DFT results

Formula, Theory, Remark, "Adatom binding energy at the foot of the step, relative to the free atom (negative if bound) [eV]"
one adsorbed palladium atom at a step with a triangular microfacet (B type) on the (0001) surface of zinc, PBEsol, "the same calculation in r2SCAN+rVV10 missed its lab check on metal adatoms; the adatom is metastable, as it's lower once it enters or rearranges the surface", -4.584
"Al/Al(111), single adatom at an A-type step with alternating Al and Zn edge atoms", PBEsol, "the same calculation in r2SCAN+rVV10 missed its lab check on metal adatoms; the adatom is metastable, as it's lower once it enters or rearranges the surface; the added element's arrangement is assumed", -3.690
one adsorbed silver atom at a step with a triangular microfacet (B type) on the (111) surface of iridium, PBEsol, the same calculation in r2SCAN+rVV10 missed its lab check on metal adatoms, -3.436
lone Zr adatom at a B-type step edge on the Zr(0001) surface, RPBE, the same calculation in r2SCAN+rVV10 missed its lab check on metal adatoms; the program warned about an electronic state; the slab's magnetism may be an artefact, -5.478
a single Au adatom at a close-packed step of fcc Co(100), r²SCAN+rVV10, this method missed its lab check on metal adatoms, -4.195
"W/V(110), single adatom at a close-packed step", RPBE, "the same calculation in r2SCAN+rVV10 missed its lab check on metal adatoms; the adatom is metastable, as it's lower once it enters or rearranges the surface; the program warned about an electronic state", -6.840
isolated Al adatom at the A step of stepped Ti(0001) (square microfacet), r²SCAN+rVV10, this method missed its lab check on metal adatoms, -4.453
a single Mn adatom at a B step (with a triangular microfacet) of Pt(111), RPBE, the same calculation in r2SCAN+rVV10 missed its lab check on metal adatoms; the program warned about an electronic state, -4.018